trigonal InGa2Al3N6 (P3m1, No. 156), Pb_Al (site 1 of 3), on 1 of 9 sublattice sites
functional: PBEsol
total spin magnetic moment of the cell: 0.920 Bohr magnetons
highest spin magnetic moment among all atomic sites: 0.152 Bohr magnetons